DFT results

At the MS1 level, Y2CF2 (P-3m1) (remark: doubtful: it includes the strain energy of another functional's geometry) shows an E_form of -2.51 eV atom⁻¹.
At the rVV10 level, Br12 Ca2 Hf1 Th1 (Pmm2) shows an E_form of -1.95 eV atom⁻¹.
At the PBEsol level, LaPdGe2Si (I4mm) shows an E_form of -0.77 eV atom⁻¹.
According to LDA, TaMoNiAl (F-43m) (remark: doubtful: it includes the strain energy of another functional's geometry) has an E_form of -0.14 eV atom⁻¹.